1. tetragonal Al10 Ca2 Ga4 O32 Sr10 Te1 [#82]: DFT (r2SCAN) shear modulus 49 GPa, Young's modulus 125 GPa
2. ThMg2Ni9 [R-3m]: DFT (r2SCAN) volume 13.3 Å³/atom
3. monoclinic Al1 As1 Be2 Ga1 Sb1 Te2 [#4]: r2SCAN+rVV10 volume 24.0 Å³/atom
4. orthorhombic Ir1 S6 Sc3 [#43]: G0W0@r2SCAN, before the exciton calculated band gap by G0W0, before the exciton 2.48 eV
5. rhombohedral Ba4 Te3 [#166]: r2SCAN+rVV10 energy of formation -1.76 eV/atom
6. monazite-type BiPO4 [P21/c], (100) surface: DFT (r2SCAN) surface energy 0.49 J/m2
7. KHf2S4 [P21/m]: DFT (r2SCAN) net moment 0.00 μB/atom
8. tetragonal Pd4 Te1 [#114]: DFT (r2SCAN) (remark: with spin-orbit coupling) energy above competing phases 41 meV/atom
9. triclinic Ge3 O16 Ti3 Zn4 [#2]: DFT (r2SCAN) volume 10.9 Å³/atom
10. orthorhombic Co2 Hf1 Ta3 (001) [#42], no spin: DFT (r2SCAN) surface energy 2.77 J/m2
11. orthorhombic Bi1 La2 Ni1 (001) [#62], no spin: DFT (PBEsol) surface energy 0.84 J/m2
12. rhombohedral C2 Sn2 Zr3 [#166]: DFT (r2SCAN) density 7.17 g/cm³, cohesive energy 6.27 eV/atom, states at Fermi level 0.27 per eV per atom
13. tetragonal Al5 Cu2 Mn9 [#99]: DFT (r2SCAN) net moment 0.37 μB/atom
14. tetragonal Ga2 Ge1 P4 Zn1 [#82], no spin: DFT (r2SCAN) density 4.15 g/cm³, cohesive energy 3.47 eV/atom
15. tetragonal As2 Cu3 Mn1 [#99]: DFT (r2SCAN) shear modulus 32 GPa, Young's modulus 87 GPa
16. triclinic Gd10 Lu3 O24 Sc3 [#2]: DFT (r2SCAN) bulk modulus 150 GPa